Simulation summary

PBEsol on HSE06 geometries run on monoclinic ZrO2 (P21/c), Ca on Zr's site next to Si on Zr's site, charge -1, spin 1/2, about C1 symmetry, nucleus: Zr with 7 O at 2.07 to 2.26 Å, 2.26 Å from the atom with the most spin (remark: this charge is never the stable one) finished: C_Q(⁹¹Zr) = -35.5 MHz, local spin population from Voronoi analysis = -0.012 electrons